Simulation summary

Sr2Au3Al4Sb (P-4m2), neutral Au monovacancy (4-fold site), relative to the pure elements, supercell of 30 atoms
functional: HSE
remark: doubtful: it includes the strain energy of another functional's geometry
defect formation enthalpy ΔH_f: 0.78 eV